DFT results

HISS gives an O vacancy plus H close to the interface between monoclinic-phase HfO2(001) and amorphous SiO2 (2.0 Å into the amorphous SiO2 from interface 1) (remark: one site in one model; a nearby site is lower; a lower state of another sort isn't counted; includes a wider rearrangement of the stack; not checked against measurements) a binding energy of H relative to a free H atom (positive if bound), charge state 0 before and after binding of 1.89 eV and a binding energy (positive if bound) relative to a free H atom (Fermi level at the CBM of monoclinic HfO2) of 4.03 eV. HSE06+D3(BJ) predicts that an O vacancy with added H near the interface of amorphous Al2O3 on SnO(001) (2.7 Å into the SnO from interface 1) (remark: one site in one model; not checked against measurements) has a binding energy of H relative to a free H atom (positive if bound), charge state 0 before and after binding of 1.99 eV. HSE06 hybrid DFT gives near-interface Ge_Zn plus H in an a-HfO2/a-InGaZn4O7 stack (1.7 Å into the amorphous InGaZn4O7 from interface 1) (remark: one site in one model; not checked against measurements) an Eb(H) at EF = EV of a-InGaZn4O7 (vs. free H atom, Eb > 0 means bound) of 5.35 eV, a hydrogen binding energy (positive when bound, relative to the free atom) for a midgap Fermi level in amorphous InGaZn4O7 of 4.12 eV and a binding energy Eb referenced to an isolated H atom, positive for a bound state, for the Fermi level at the conduction band minimum of amorphous InGaZn4O7 of 2.88 eV. HSE06 hybrid DFT predicts that O-deficient site (V_O) with added H close to the a-SiO2/a-InGaZnO4 interface (5.6 Å into the amorphous SiO2 from interface 2) (remark: one site in one model; the passivant doesn't stay bonded at the defect; its depth differs with its charge; not checked against measurements) has a binding energy of H relative to a free H atom (positive if bound), charge state +2 before and after binding of 1.58 eV.